crystal & space group & system & method & calculated VBM–CBM gap [eV] & experiment \\
\hline
Ga2AlPAs2 & I-4m2 & +1.5% uniaxial strain along [100], other dimensions held & DFT (PBEsol) & 1.11 & - \\
WC-type VN & - & - & BLYP & 0.00 & VN (NaCl type, Fm-3m): band gap = 0 eV (a metal, no gap) \\
Ga$_{3}$B$_{3}$N$_{5}$As & Cm & +1.6% strain applied along the [100] axis & PBE+D3(BJ) & 0.56 & - \\
Ni$_{2}$AgSn & Fm$\bar{3}$m & +2.4% biaxial strain parallel to (111) & DFT (PBEsol) & 0.00 & - \\